{"formula": "MoF6(a) → MoF5(a) + F(a) on the Mo(321) surface with a preadsorbed oxygen density of 10.8 atoms/nm²", "case": "1.11 nm² of surface per periodic cell", "xc": "rev-vdW-DF2", "remark": "the layer rearranges into a higher form than its reference, and a lower one may exist; further bonds break past the saddle", "stretched Mo-F bond length in the TS geometry (bond breaking) [Å]": 2.86, "ν‡ (magnitude of the imaginary frequency, fixed slab) [cm^-1]": 59, "Bader charge on the adsorbate in the transition state (net) [e]": -1.47, "ZPE correction to E_a,fwd [eV]": 0.00}